DFT results

r2SCAN + SOC run on RuGa2 intermetallic (space group No. 70), electron transport (remark: The undoped crystal's own electrons and holes change the coefficient by 10 μV/K or more up to 10¹⁸ per cm³ at 300 K, up to 10²⁰ at 600 K and up to 10²⁰ at 900 K, and the second set's often at heavier doping and lower temperature too. Those values, of which some even have their sign reversed, hang on the gap, and on giving electrons and holes the same relaxation time. HSE06 gives these bands a gap of 0.59 eV) finished: thermoelectric power (TEP) at 900 K with doping of 1e+18 per cubic centimetre = 137 μV K⁻¹, thermoelectric power (TEP) at 900 K with doping of 1e+19 per cubic centimetre = 101 μV K⁻¹, thermoelectric power (TEP) at 900 K with doping of 1e+20 per cubic centimetre = -253 μV K⁻¹, thermoelectric power (TEP) at 900 K with doping of 1e+21 per cubic centimetre = -220 μV K⁻¹